First-principles data

amorphous InGaZnO4 quenched at 3 K/ps, O atom (bonded to 1 In, 2 Ga and 1 Zn; 2.79 Å from the defect) at an O vacancy holding two H (charge +2; as one H on metal and a hydroxyl; the missing O was bonded to 3 Ga; nearest metals Ga at 1.6 Å, Ga at 2.1 Å, Ga at 2.7 Å, Ga at 2.9 Å and In at 3.4 Å) by DFT-r2SCAN (remark: not checked against measurements; a learned potential made the glass; includes a lasting rearrangement of the glass; without the cell's charged background, about 0.2 eV higher per unit of positive charge; with the core hole its sign may differ) => initial-state contribution to the O 1s binding energy shift from the average over O atoms in the defect-free film 0.12 eV, initial-state O 1s core-level shift (CLS) from the same atom's binding energy in the pristine structure 0.19 eV